Simulation summary

## Si–N hydrolysis of SiH3-NHSiH3 (H-rich nitride/polysilazane cluster model) in pure water, 3 further explicit waters, in pure water, associative path
ωB97M-V/C-PCM//B3LYP-D4 results
remark: this method missed its lab check; ωB97M-V's Si-N barriers are far below those from measured etch rates
Gibbs energy barrier at 25 °C (largest rise from the reactants or any minimum reached first): 102.5 kJ/mol
log10 of the Eyring rate per bond in s⁻¹ (25 °C, in pure water): -5.2

## Al–Sb bond oxidation in Al(OH)2(H2O)-SbH2 (AlSb cluster model) by aqueous H2O2, 3 further explicit waters, etchant at 1 mol/L, an alternative to the lowest path found, multistep oxidation
ωB97M-V/C-PCM//B3LYP-D4 results
remark: this method missed its lab check; the metal has fewer neighbors than in many solids, so may react far more easily than its film; the metal may hold too few waters; ωB97M-V's barriers on metals are below measured ones
Gibbs energy barrier at 25 °C (largest rise from the reactants or any minimum reached first): 63.7 kJ/mol

## the aqueous cleavage of the Si-N bond of Si(NH2)3-NHSiH3 (a cluster model of silicon nitride) by HF with HCl, 3 further explicit waters, etchant at 1 mol/L, its parts already together, associative path
PBE0-D3(BJ)/SMD//B3LYP-D4 results
remark: this method missed its lab check; probably overstates the barrier, as another protonated group would leave first; ωB97M-V's Si-N barriers are far below those from measured etch rates
Gibbs energy barrier at 25 °C (largest rise from the reactants or any minimum reached first): 61.0 kJ/mol
log10 of the Eyring rate per bond in s⁻¹ (25 °C, 1 mol/L of preassociated etchant): 2.1

## wet-etch step in which aqueous OH⁻ breaks the Si(OH)-Si dimer backbond of the H-capped Si9 cage cut from Si(100), 3 further explicit waters, etchant at 1 mol/L, associative path
ωB97M-V/C-PCM//B3LYP-D4 results
remark: this method missed its lab check
Gibbs energy barrier at 25 °C (largest rise from the reactants or any minimum reached first): 53.0 kJ/mol
log10 of the Eyring rate per bond in s⁻¹ (25 °C, 1 mol/L of etchant): 3.5

## the aqueous oxidation of the Si-Si bond of SiH2(OH)-Si(GeH3)3 (a cluster model of SiGe) by H2O2, 3 further explicit waters, etchant at 1 mol/L, a second alternative to the lowest path found, multistep oxidation
r²SCAN-D4/SMD//B3LYP-D4 results
remark: this method missed its lab check
Gibbs energy barrier at 25 °C (largest rise from the reactants or any minimum reached first): 65.2 kJ/mol

## aqueous Si(OH)3-F + H2O reaction (Si–F cleavage assisted by H3PO4), 3 further explicit waters, etchant at 1 mol/L, associative path
r²SCAN-D4/SMD//B3LYP-D4 results
remark: this method missed its lab check
Gibbs energy barrier at 25 °C (largest rise from the reactants or any minimum reached first): 65.6 kJ/mol
log10 of the Eyring rate per bond in s⁻¹ (25 °C, 1 mol/L of etchant): 1.3

## Si-Si bond cleavage in Si(OH)3-SiH3 (a cluster model of silicon) by HF in aqueous solution, 3 further explicit waters, etchant at 1 mol/L, associative path
PBE0-D3(BJ)/SMD//B3LYP-D4 results
remark: this method missed its lab check
Gibbs energy barrier at 25 °C (largest rise from the reactants or any minimum reached first): 73.0 kJ/mol
log10 of the Eyring rate per bond in s⁻¹ (25 °C, 1 mol/L of etchant): 0.0

## H3PO4-promoted Si–O hydrolysis in water of Si(OSiH3)2(CH3)-OSiH3 (a cluster model of low-k organosilicate glass), 3 further explicit waters, etchant at 1 mol/L, an alternative to the lowest path found, direct path with no adduct
LC-ωPBE-D3(BJ)/SMD//B3LYP-D4 results
remark: this method missed its lab check
Gibbs energy barrier at 25 °C (largest rise from the reactants or any minimum reached first): 99.0 kJ/mol

## aqueous cleavage of the Si-C bond of Si(OH)3-CH2OH (a cluster model of a low-k film, as made or after a plasma) by OH⁻, 3 further explicit waters, etchant at 1 mol/L, associative path
r²SCAN-D4/SMD//B3LYP-D4 results
remark: this method missed its lab check
Gibbs energy barrier at 25 °C (largest rise from the reactants or any minimum reached first): 117.0 kJ/mol
log10 of the Eyring rate per bond in s⁻¹ (25 °C, 1 mol/L of etchant): -7.7

## the aqueous cleavage of the Si-N bond of Si(NHSiH3)2F-NHSiH3 (a cluster model of silicon nitride) by acid hydrolysis with H3O⁺, 3 further explicit waters, etchant at 1 mol/L, associative path
LC-ωPBE-D3(BJ)/SMD//B3LYP-D4 results
remark: this method missed its lab check; ωB97M-V's Si-N barriers are far below those from measured etch rates
Gibbs energy barrier at 25 °C (largest rise from the reactants or any minimum reached first): 50.2 kJ/mol
log10 of the Eyring rate per bond in s⁻¹ (25 °C, 1 mol/L of etchant): 4.0

## aqueous cleavage of the Si-Si bond of Si(SiH3)(CH3)(OH)-SiH3 (a cluster model of silicon with carbon) by OH⁻, 3 further explicit waters, etchant at 1 mol/L, associative path
ωB97M-V/SMD//B3LYP-D4 results
remark: this method missed its lab check; B3LYP-D4 and ωB97M-V disagree, so the saddle may be misplaced
Gibbs energy barrier at 25 °C (largest rise from the reactants or any minimum reached first): 52.8 kJ/mol
log10 of the Eyring rate per bond in s⁻¹ (25 °C, 1 mol/L of etchant): 3.5
log10 of the second-order Eyring rate constant per bond in L mol⁻¹ s⁻¹ (25 °C, dilute limit): 5.0

## the aqueous cleavage of the Y-O bond of Y(OH)2(H2O)-OY(OH)2(H2O) (a cluster model of Y2O3) by OH⁻, 3 further explicit waters, etchant at 1 mol/L, hydrolysis
r²SCAN-D4/SMD//B3LYP-D4 results
remark: this method missed its lab check; the metal has fewer neighbors than in many solids, so may react far more easily than its film; the metal may hold too few waters; ωB97M-V's barriers on metals are below measured ones; forms with a further bridge, which can be much lower, were left out
Gibbs energy barrier at 25 °C (largest rise from the reactants or any minimum reached first): 30.7 kJ/mol
log10 of the Eyring rate per bond in s⁻¹ (25 °C, 1 mol/L of etchant): 7.4